First-principles data

Q: What does DFT (r2SCAN) give for a Zn atom (bonded to 4 O; 3.18 Å from the defect) at interstitial H (charge -1; as H on metal; nearest metals Zn at 1.6 Å, Zn at 1.8 Å, In at 2.7 Å, Zn at 3.2 Å and Zn at 3.6 Å) in melt-quenched amorphous InGaZnO$_4$ (quench rate 270 K/ps) (remark: such values missed their lab check; a learned potential made the glass; the structure isn't a minimum in HSE06; usually not the lowest form at this charge)?
A: The ⁶⁷Zn quadrupolar coupling constant C_Q is 27.3 MHz and the EFG tensor asymmetry is 0.47.

Q: What does DFT (r2SCAN) give for a Zn atom (bonded to 3 O; to 4 O without the defect; 2.49 Å from the defect) at an O vacancy (charge 0; the missing O was bonded to 4 Zn; nearest metals Zn at 1.4 Å, Zn at 1.7 Å, Zn at 2.1 Å, Zn at 2.5 Å and Zn at 3.6 Å) in amorphous In-Zn oxide (In:Zn = 1:5) (remark: such values missed their lab check; a learned potential made the glass)?
A: The ⁶⁷Zn quadrupolar coupling constant C_Q is 46.6 MHz and the EFG tensor asymmetry is 0.09.

Q: What does HSE06 on r2SCAN geometries give for a Zn atom (bonded to 4 O and 1 H; to 4 O without the defect; 2.19 Å from the defect) at interstitial H (charge -1; as H on metal; nearest metals In at 1.8 Å, Zn at 2.2 Å, Zn at 2.9 Å, Zn at 2.9 Å and Ga at 3.1 Å) in In-Ga-Zn oxide (amorphous, 1:3:2 metal atomic ratio) (remark: such values missed their lab check; a learned potential made the glass; usually not the lowest form at this charge; includes a lasting rearrangement of the glass)?
A: The ⁶⁷Zn quadrupolar coupling constant C_Q is 40.1 MHz.

Q: What does LAK on r2SCAN geometries give for a Zn atom (bonded to 4 O and 1 H; to 4 O without the defect; 1.76 Å from the defect) at interstitial H (charge -1; as H on metal; nearest metals Zn at 1.7 Å, Zn at 1.8 Å, Zn at 1.9 Å, In at 3.3 Å and In at 3.3 Å) in In-Ga-Zn oxide (amorphous, 5:1:3 metal atomic ratio) (remark: such values missed their lab check; a learned potential made the glass; usually not the lowest form at this charge)?
A: The ⁶⁷Zn quadrupolar coupling constant C_Q is 13.8 MHz.

Task: estimate the LAK on r2SCAN geometries result for a Zn atom (bonded to 4 O; 3.96 Å from the defect) at interstitial H (charge -1; as H on metal; nearest metals Zn at 1.7 Å, Zn at 1.8 Å, Zn at 2.5 Å, Zn at 2.6 Å and Zn at 3.0 Å) in amorphous In-Zn oxide (In:Zn = 1:3) (remark: such values missed their lab check; a learned potential made the glass; usually not the lowest form at this charge; includes a lasting rearrangement of the glass).
Answer: ⁶⁷Zn quadrupolar coupling constant C_Q -16.3 MHz

Task: estimate the HSE06 on r2SCAN geometries result for a Zn atom (bonded to 4 O; 3.94 Å from the defect) at an O vacancy (charge 0; the missing O was bonded to 2 In and 1 Zn; nearest metals In at 1.7 Å, Zn at 2.0 Å, In at 2.2 Å, In at 3.1 Å and Zn at 3.8 Å) in amorphous In-Zn oxide (In:Zn = 1:1) (remark: such values missed their lab check; a learned potential made the glass).
Answer: ⁶⁷Zn quadrupolar coupling constant C_Q 28.2 MHz

Q: What does DFT (r2SCAN) give for a Zn atom (bonded to 5 O; 3.81 Å from the defect) at an O vacancy holding one H (charge -1; as H on metal; the missing O was bonded to 4 Zn; nearest metals Zn at 1.4 Å, Zn at 1.6 Å, Zn at 1.8 Å, Zn at 2.2 Å and Zn at 3.6 Å) in non-crystalline Ga-Zn oxide of metal composition Ga:Zn = 1:5 (remark: such values missed their lab check; a learned potential made the glass; metals trap two of the electrons, and in HSE06 such forms are almost never as stable as charge +1)?
A: The ⁶⁷Zn quadrupolar coupling constant C_Q is -12.4 MHz and the EFG tensor asymmetry is 0.43.

Q: What does HSE06 on r2SCAN geometries give for a Zn atom (bonded to 4 O; 2.31 Å from the defect) at interstitial H (charge +1; as a hydroxyl; nearest metals Zn at 2.2 Å, Zn at 2.3 Å, In at 2.7 Å, In at 2.7 Å and In at 2.8 Å) in In-Ga-Zn oxide (amorphous, 4:1:1 metal atomic ratio) (remark: such values missed their lab check; a learned potential made the glass; includes a lasting rearrangement of the glass; the sign means little, as η is near 1)?
A: The ⁶⁷Zn quadrupolar coupling constant C_Q is -17.6 MHz.